DFT results

Formula & Space group & Theory & Reflectance dip wavelength [nm] & Reflectance at the dip [%] \\
\hline
Sc₃TiTa₃N₈ & R3̄m & r²SCAN & 540 & 17 \\
Ni₂Zn₅ & P4/mbm & r²SCAN & 660 & 41 \\
Sr₃AuAl₃Ge₂ & P6̄2m & r²SCAN & 460 & 52 \\
Ca₂ZrIr₄Ga₃ & P4̄m2 & r²SCAN & 450 & 43 \\
SrPd₁₂P₆ & R3̄m & r²SCAN & 400 & 34 \\
Sr3Au2Sn & P4/mmm & r²SCAN & 440 & 33 \\
Hf2ZnAl & Amm2 & r²SCAN & 440 & 37 \\
HfZrRhIr & F4̄3m & r²SCAN & 520 & 30 \\